r2SCAN meta-GGA run on Si₇Ge₂Sn₅ (space group R3m, no. 160), at p = 3 GPa finished: average volume per atom = 24.4 Å³ per atom
WC run on Sn₂CaS₃ (space group I4/mmm, no. 139) finished: theoretical energy band gap = 0.21 eV
HSE06 hybrid DFT run on K3MnCl5 (space group I4/mcm) finished: polycrystalline shear modulus in the Voigt-Reuss-Hill approximation = 7.01 GPa, VRH Young's modulus = 17.93 GPa, stiffness matrix element C11 = 19.96 GPa, stiffness matrix element C12 = 7.88 GPa, stiffness matrix element C13 = 11.28 GPa, stiffness matrix element C33 = 22.43 GPa
DFT-LDA run on CSe2 (space group Pna21) finished: average volume per atom = 25.6 Å³ per atom